DFT results

Ca5Cu2Cd (No. 140), neutral cadmium vacancy, 32-atom cell | r2SCAN | density of states N(E) averaged over approximately E_F ± 0.4 eV: 0.688 states/eV per atom
Ge2Te3, sheet | PBEsol | density of states N(E) averaged over approximately E_F ± 0.4 eV: 0.443 states/eV per atom